Q: What does r2SCAN give for orthorhombic ScHfB4 (space group #71)?
A: The unscreened Drude plasma frequency ħω_p is 5.44 eV, the minimum unscreened plasma energy over polarizations is 5.25 eV, the energy of the lowest-lying plasmon is 1.44 eV, the photon-energy span of the clear window above the plasmon is 0.00 eV, the percentage of solar radiation absorbed by an opaque slab is 50 % and the visible light transmittance of a 10 nm film is 32 %.

Task: estimate the r2SCAN result for SmPd2As2 (space group I4/mmm).
Answer: unscreened Drude plasma frequency ħω_p 4.30 eV, minimum unscreened plasma energy over polarizations 4.04 eV, energy of the lowest-lying plasmon 14.54 eV, percentage of solar radiation absorbed by an opaque slab 46 %, visible light transmittance of a 10 nm film 34 % and hyperbolic bandwidth 0.00 eV

Q: What does r2SCAN give for orthorhombic BaNi2Zn (space group #51)?
A: The hyperbolic bandwidth is 0.00 eV and the absorptive part ε_2 of the interband dielectric function averaged from 800 to 2500 nm is 25.

Task: estimate the r2SCAN result for monoclinic Ag2TiV2S6 (space group #12).
Answer: total magnetic moment per atom 0.00 Bohr magnetons per atom

Q: What does r2SCAN+rVV10 give for triclinic C12H10ClNO2Ru (space group #2)?
A: The V/N is 9.9 Å³ per atom.

Task: estimate the r2SCAN result for orthorhombic Y2Cu2Sn (space group #71).
Answer: ⟨V_Bader⟩(Y) 17.1 Å^3, ⟨V_Bader⟩(Cu) 20.7 Å^3 and ⟨V_Bader⟩(Sn) 29.8 Å^3

Q: What does r2SCAN+rVV10 give for orthorhombic Sr2BiSbS5 (space group #36)?
A: The hole effective mass along [001] is 0.28 mₑ, the hole eff. mass (a direction) is 0.97 mₑ and the b-axis hole mass m_h,b is 6.6 mₑ.

Q: What does r2SCAN give for Pd3Zn (space group I4/mmm)?
A: The average net Bader charge per Pd atom is -0.19 e and the average net Bader charge per Zn atom is 0.56 e.

Task: estimate the r2SCAN result for cubic CuMn2S4 (space group #227).
Answer: G 31.7 GPa, Young's modulus (Y) 84.9 GPa, negative ratio of transverse to axial strain 0.34, crystallographic density D_x 4.14 g/cm3, B 87.7 GPa and elastic anisotropy (universal index) 1.3

Task: estimate the r2SCAN result for cubic NiRhPtZn (space group #216).
Answer: d_NN(Ni–Pt) 2.58 Å, d_NN(Ni–Rh) 2.58 Å and d_NN(Rh–Zn) 2.58 Å

Q: What does r2SCAN give for the Mössbauer hyperfine parameters of 193Ir in trigonal CoIrSb2 (space group #164)?
A: The isomer shift at Ir nuclei with respect to a metallic Ir absorber is -0.20 mm/s.

Task: estimate the r2SCAN+rVV10 shifted to the HSE06 gap result for monoclinic AlBr3 (aluminium bromide) (space group #14).
Answer: principal index of refraction at λ = 589 nm with vibration direction 20° from c 1.79, 589 nm refractive index along an indicatrix axis inclined at 27° to a 1.83 and index of refraction for b-polarized light (589 nm) 1.83

Q: What does r2SCAN+rVV10 give for trigonal SrMgCdBr6 (space group #163)?
A: The calculated E_g^dir is 4.08 eV.

Q: What does r2SCAN+rVV10 give for triclinic MgAl2Te3Se (space group #1)?
A: The barycentre of the filled part of the Se 4p band referenced to the valence band edge E_v is -2.49 eV.

Task: estimate the r2SCAN result for Fe4Rh5Au (space group P4/mmm).
Answer: 400–700 nm absorption cross section per volume of a sphere in water in the small-particle limit 10 μm²/μm³ and 700–1350 nm absorption cross section per volume of a sphere in water in the small-particle limit 3.8 μm²/μm³

Task: estimate the r2SCAN result for orthorhombic Ti3B3N (space group #63).
Answer: C44 187 GPa, C55 234 GPa and C66 178 GPa